Computed values

Compound & System & Functional & Remark & Fermi level, counted upwards from the conduction band minimum, at which the ion takes two electrons and parts into a neutral O vacancy and a distant ion (charge +1) [eV] \\
\hline
F on O's site in amorphous InGaZnO4 of low density (5.53 g/cm³) & at an O site originally bonded to Ga at 1.86 Å, Zn at 1.96 Å, In at 2.11 Å & HSE06 (relaxed in HSE06) & a learned potential made the glass; not checked against measurements; one site in one model & 0.34 \\